First-principles data

DFT-r2SCAN predicts that a Ga atom (neighbours O at 1.86, 1.88 and 1.88 Å; H at 1.57 Å; nearest metal Zn at 2.94 Å; 1.57 Å from the defect) at an O vacancy holding one H (charge -1; as H on metal; the missing O was bonded to 2 Ga and 2 Zn; nearest metals Ga at 1.8 Å, Zn at 2.5 Å, Ga at 2.9 Å, In at 3.3 Å and Zn at 3.5 Å) in amorphous InGaZnO4 of low density (5.24 g/cm³) (remark: such values missed their lab check; a learned potential made the glass; it may ionize in a larger cell; metals trap two of the electrons, and in HSE06 such forms are almost never as stable as charge +1; includes a lasting rearrangement of the glass; the sign means little, as η is near 1) has a ⁷¹Ga C_Q of -18.8 MHz and an asymmetry parameter η of the electric field gradient tensor of 0.91.